Formula, System, Theory, Remark, Result
"hydroxylated rutile SnO₂(110) (OH_t 4.7 nm⁻², OH_br 4.7 nm⁻²)", "surface Sn atom (bonded to 5 O, and to O of the adsorbate; 2.0 Å below the adsorbate-free surface's top heavy atom) beside the adsorbed product of the step OH* + MeSO3H → O3SMe* + H2O, adsorbate coverage of 0.78 per nm²", PBEsol ΔSCF on r2SCAN+rVV10 geometries, "its lab check passed, but had no case like this; its calibration, in a metal, may not carry over; the product may have lower forms", "Sn 3d5/2 core-level binding energy (CLBE, from the surface's pre-adsorption vacuum level, aligned to one measured peak) 492.09 eV"
(0001) surface of β-Si₃N₄ with NH₂ and NH coverages of 6.0 and 6.0 nm⁻², "Sn atom (in a molecule with no bond to the surface; bonded to 4 N) of intact adsorbed Sn(NMe2)4, adsorbate coverage of 0.67 per nm²", HSE06 ΔSCF on r2SCAN+rVV10 geometries, "its lab check passed, but had no case like this; its calibration, in a metal, may not carry over", "Sn 3d5/2 core-level binding energy (CLBE, from the surface's pre-adsorption vacuum level, aligned to one measured peak) 491.19 eV"
amorphous Al2O3 on amorphous InGaZn4O7, added Sn atom (bonded to 6 O at 2.02 to 2.29 Å; 7.0 Å into the amorphous InGaZn4O7 from the interface) at Sn on Zn's site with added H (charge +3; 6.2 Å into the amorphous InGaZn4O7 from the interface) in a stack, r2SCAN ΔSCF on HSE06 geometries, atoms' shifts narrowly missed their lab check; one small model of the interface; includes a wider rearrangement of the stack, Sn 3d5/2 BE vs. amorphous InGaZn₄O₇ VBM (calibrated to one measured line) 485.53 eV
"ZnO(0001) (wurtzite, hydroxylated, 5.6 bridging OH/nm²)", "Sn atom (in C3H9O3Sn; bonded to 3 O, and to 2 O of the surface) of the adsorbed product of the step O-H* + Sn(OMe)4 → O-Sn(OMe)3* + MeOH, adsorbate coverage of 0.92 per nm²", r2SCAN ΔSCF on r2SCAN+rVV10 geometries, "its lab check passed, but had no case like this; the slab has an unscreened polarization field; the slab's own field lowers the top's lines by roughly 0.2 eV against the substrate's; its calibration, in a metal, may not carry over; the product may have lower forms", "Sn 3d5/2 core-level binding energy (CLBE, from the surface's pre-adsorption vacuum level, aligned to one measured peak) 489.66 eV"